First-principles data

At the r2SCAN meta-GGA level, orthorhombic nickel germanide shows a calculated band gap of 0.00 eV.